Crystal; Symmetry; Case; Theory; Remark; Isotropic hyperfine coupling constant of ¹⁷⁷Hf [MHz]; Axial part (A∥ − A_iso)/2 of the ¹⁷⁷Hf hyperfine tensor [MHz]
o-hafnium oxide; Pca2₁; Si incorporated on the Hf sublattice complexed with a missing O atom, charge -1, spin 1/2, on the O site with 3 Hf at a mean 2.10 Å, about C1 symmetry, nucleus: Hf with 7 O at 2.07 to 2.26 Å, 3.15 Å from the atom with the most spin; HSE; "the electron may be partly the host's own; the isotropic part lacks core polarization"; -2.93; 2.10